Computed values

Within PBEsol, wurtzite AlN with Sc on 33.3% of the cation sites (stress-free, one quasi-random Al32Sc16N48 cell, uniform polarization reversal through the layered hexagonal structure) (remark: not checked against measurements) is found to have a ferroelectric switching barrier of 52.7 meV per formula unit and an energy of the switched state referenced to the as-built state, dopants staying on the same sites of 1.3 meV per formula unit. polar orthorhombic HfO2 (S.G. 29, Pca21), 1.56% O site vacancies, uncompensated ((001) film at -2% biaxial strain, Hf32O63 cell, lowest unconstrained path found for polarization reversal in 32 formula units) was studied in HSE06 on r²SCAN+rVV10 geometries (remark: not checked against measurements; a path that begins at a vacancy wasn't tried), where its ferroelectric switching barrier equals 36.2 meV per formula unit. Within r²SCAN, Zn-Nb co-doped wurtzite GaN with 4.17% Zn and 2.08% Nb on the cation sites (no applied stress, one quasirandom Ga45Zn2NbN48 supercell, lowest-energy route found for polarity inversion of 48 f.u., path unconstrained) (remark: not checked against measurements) is found to have a ferroelectric switching barrier of 110.3 meV per formula unit. Within LDA, wurtzite GaN with Ca on 33.3% of the cation sites and Ta on 16.7% of the cation sites (stress-free, one quasi-random Ga24Ca16Ta8N48 cell, uniform polarization reversal through the layered hexagonal structure) (remark: not checked against measurements) is found to have a ferroelectric switching barrier of 91.0 meV per formula unit, an energy of the switched state referenced to the as-built state, dopants staying on the same sites of -6.0 meV per formula unit and a switched charge density along c divided by two (Ps) of 111.2 μC/cm2. Within LDA, lutetium-doped wurtzite GaN (8.33% of cation sites) ((0001) thin film, 0% epitaxial strain, one Ga44Lu4N48 SQS supercell, lowest unconstrained path found for ferroelectric switching of 48 f.u.) (remark: not checked against measurements) is found to have a ferroelectric switching barrier of 108.2 meV per formula unit. Within HSE06 on r²SCAN+rVV10 geometries, lanthanum-doped wurtzite GaN (16.7% of cation sites) ((0001) thin film, -1% epitaxial strain, one Ga40La8N48 SQS supercell, lowest unconstrained path found for ferroelectric switching of 48 f.u.) (remark: not checked against measurements) is found to have a ferroelectric switching barrier of 70.0 meV per formula unit. Within r²SCAN+rVV10, wurtzite AlN with Sc on 33.3% of the cation sites ((0001) film at 0% biaxial strain, one quasi-random Al32Sc16N48 cell, lowest unconstrained path found for polarization reversal in 48 formula units) (remark: not checked against measurements) is found to have a ferroelectric switching barrier of 61.9 meV per formula unit. Within HSE06 on r²SCAN+rVV10 geometries, polar orthorhombic (Pca21) ZrO2 with Gd on 6.25% of the cation sites and compensating vacancies on 1.56% of the O sites ((111) film at +1% biaxial strain, one quasi-random Zr30Gd2O63 cell, uniform polarization reversal through the tetragonal structure) (remark: not checked against measurements; the tetragonal structure is distorted) is found to have a ferroelectric switching barrier of 23.8 meV per formula unit. polar orthorhombic HfO2 (space group 29) with cation-site Sr at 3.12% and compensating O vacancies on 1.56% of the O sublattice (Hf31SrO63 SQS (one configuration), (001) film strained biaxially by +1%, collective polarization reversal, anions crossing the cation planes, Pbcm-mediated) was studied in HSE06 on r²SCAN+rVV10 geometries (remark: not checked against measurements), where its ferroelectric switching barrier equals 195.7 meV per formula unit. Hf0.5Zr0.5O2:Ge (Pca2₁, Ge on 6.25% of cation sites) ((111) thin film, +1% epitaxial strain, one Hf15Zr15Ge2O64 SQS supercell, lowest unconstrained path found for ferroelectric switching of 32 f.u.) was studied in LDA (remark: not checked against measurements; the saddle is unconfirmed), where its ferroelectric switching barrier equals 17.4 meV per formula unit. polar orthorhombic ZrO2 (space group 29) with cation-site Sc at 12.5% and compensating O vacancies on 3.12% of the O sublattice (0 GPa, one Zr28Sc4O62 quasirandom supercell, spatially uniform +P to −P switching, cross-plane oxygen motion through Pbcm) was studied in r²SCAN+rVV10 (remark: not checked against measurements; the polar phase is strongly distorted), where its ferroelectric switching barrier equals 166.3 meV per formula unit, its energy of the switched state referenced to the as-built state, dopants staying on the same sites equals 12.8 meV per formula unit and its switched charge density along c divided by two (Ps) equals 75.2 μC/cm2. Within r²SCAN+rVV10, ZrO2:Ge (Pca2₁, Ge on 6.25% of cation sites) ((001) film, 0% biaxial strain, Zr30Ge2O64 SQS cell, homogeneous polarization switching via the tetragonal phase) (remark: not checked against measurements) is found to have a ferroelectric switching barrier of 21.7 meV per formula unit, an energy of the switched state referenced to the as-built state, dopants staying on the same sites of 10.5 meV per formula unit and a switched charge density along c divided by two (Ps) of 43.4 μC/cm2.